Computed values

Calculations on tetragonal HgCdTe2(001) [zincblende (100)]/cubic GaN(100) with r2SCAN+rVV10 with HSE06 band edges (remark: this method missed its lab check) yield a band offset VBM(HgCdTe2) − VBM(GaN) of 1.62 eV and a band offset CBM(HgCdTe2) − CBM(GaN) of -1.00 eV.
Calculations on trigonal BiPO4(10-10)/zircon-type YVO4(100) with r2SCAN+rVV10 with HSE06 band edges yield a band offset VBM(BiPO4) − VBM(YVO4) of 0.60 eV and a band offset CBM(BiPO4) − CBM(YVO4) of 1.06 eV.
Calculations on cubic BAs(110)/cubic Cu3TaSe4(110) with r2SCAN+rVV10 with HSE06 band edges yield a band offset VBM(BAs) − VBM(Cu3TaSe4) of 0.64 eV and a band offset CBM(BAs) − CBM(Cu3TaSe4) of 0.00 eV.